First-principles data

threefold vacancy beside La in HfO2 at Δμ(O) = −3 eV by VASP (PBEsol, Makov-Payne) → depth of the first electron 1.32 eV, relaxation energy of the first electron 0.913 eV, correlation energy U 0.837 eV, binding energy 1.05 eV